Simulation summary

[HSE06 on r2SCAN geometries] amorphous InGaZnO_x (In/Ga/Zn molar ratio 1/3/2), O atom (neighbours Ga at 1.82 Å (which has 3 O), Ga at 1.83 Å (4 O); 2.67 Å from the defect) at an O vacancy (charge +1; the missing O was bonded to 2 Ga and 1 Zn; nearest metals Ga at 1.6 Å, Ga at 1.9 Å, Zn at 2.1 Å, Zn at 3.8 Å and Ga at 3.8 Å) (remark: not checked against measurements; a learned potential made the glass; this form is never the stable one in HSE06): oxygen-17 isotropic hyperfine coupling (HFC) = -43.4 MHz, principal ¹⁷O HFCC (smallest in magnitude) = -28.2 MHz, principal ¹⁷O hyperfine coupling constant of intermediate magnitude = -28.7 MHz, largest-magnitude principal value of the ¹⁷O hyperfine tensor = -73.5 MHz
[HSE06 on r2SCAN geometries] amorphous InGaZnO_x (In/Ga/Zn molar ratio 1/3/6), O atom (neighbours Ga at 1.78 Å (which has 3 O), Ga at 1.79 Å (4 O), Zn at 2.25 Å (5 O); 2.64 Å from the defect) at an O vacancy (charge +1; the missing O was bonded to 1 Ga and 3 Zn; nearest metals Ga at 1.8 Å, Zn at 1.9 Å, Zn at 2.1 Å, Zn at 2.6 Å and Zn at 3.3 Å) (remark: not checked against measurements; a learned potential made the glass; this form is never the stable one in HSE06): oxygen-17 isotropic hyperfine coupling (HFC) = -48.2 MHz, principal ¹⁷O HFCC (smallest in magnitude) = -36.6 MHz, principal ¹⁷O hyperfine coupling constant of intermediate magnitude = -36.8 MHz, largest-magnitude principal value of the ¹⁷O hyperfine tensor = -71.2 MHz
[HSE06 on r2SCAN geometries] am-Ga2O3, O atom (neighbours Ga at 1.84 Å (which has 3 O), Ga at 1.88 Å (5 O), Ga at 1.98 Å (3 O); 2.39 Å from the defect) at an O vacancy holding one H (charge 0; as H on metal; the missing O was bonded to 3 Ga; nearest metals Ga at 2.2 Å, Ga at 2.4 Å, Ga at 2.6 Å, Ga at 3.1 Å and Ga at 3.3 Å) (remark: not checked against measurements; a learned potential made the glass; this form is never the stable one in HSE06): oxygen-17 isotropic hyperfine coupling (HFC) = -87.0 MHz, principal ¹⁷O HFCC (smallest in magnitude) = -76.0 MHz, principal ¹⁷O hyperfine coupling constant of intermediate magnitude = -77.0 MHz, largest-magnitude principal value of the ¹⁷O hyperfine tensor = -107 MHz
[r²SCAN] amorphous InGaZnO4 of low density (5.53 g/cm³), O atom (neighbours Ga at 1.85 Å (which has 4 O), Ga at 1.89 Å (3 O), Zn at 2.01 Å (4 O); 2.94 Å from the defect) at an O vacancy (charge +1; the missing O was bonded to 1 In and 2 Ga; nearest metals Ga at 1.7 Å, In at 1.8 Å, Ga at 2.5 Å, Zn at 3.4 Å and In at 3.4 Å) (remark: not checked against measurements; a learned potential made the glass; this form is never the stable one in HSE06): oxygen-17 isotropic hyperfine coupling (HFC) = -86.0 MHz, principal ¹⁷O HFCC (smallest in magnitude) = -74.0 MHz, principal ¹⁷O hyperfine coupling constant of intermediate magnitude = -75.0 MHz, largest-magnitude principal value of the ¹⁷O hyperfine tensor = -110 MHz